{"formula": "Rb2KInSb2", "sg": "Ibam, no. 72", "xc": "DFT-r2SCAN", "net magnetization [μ_B/atom]": 0.00}
{"formula": "Sr2SeS", "sg": "R-3m", "xc": "DFT-r2SCAN", "net magnetization [μ_B/atom]": 0.00}